Computed values

Σ33 (714)[11-2] symmetric tilt grain boundary in fcc Rh
functional: DFT (r2SCAN)
minimum Rh-Rh internuclear distance: 2.34 angstrom